Computed values

MACE-MPA-0+D3(BJ) (machine-learned potential) run on RuInI6 (C2), sheet, 1 layer finished: formation energy = -0.55 eV/atom
TASK run on HgTlCl (P4/nmm), (100) slab, 10.9 Å film finished: electron affinity = 2.80 eV
TM run on CsB3H3 (Fm-3m), Al substitutional on B, 1 in 24 finished: calculated widest gap near the Fermi level = 3.564 eV, calculated gap between filled and empty levels = 3.564 eV
r²SCAN+SOC run on Nb5WC3N3 (P3m1) finished: density of states within about 0.4 eV of the Fermi level = 0.359 states/eV per atom
DFT-PBEsol run on Ru5Co3 (P3m1) finished: bulk modulus = 298 GPa
GW (G0W0@PBE) run on Li2BrI (Cm) finished: calculated smallest direct gap = 6.164 eV
DFT-HSE06 run on Pt7Sn3 (C2/m), (110) slab, 7.6 Å film finished: calculated band gap = 0.00 eV
DFT (LDA) run on Ba2AlTe4 (P2_1/m), As substitutional on Te (site 1 of 3), 1 in 16 (remark: doubtful) finished: density of states within about 0.4 eV of the Fermi level = 0.218 states/eV per atom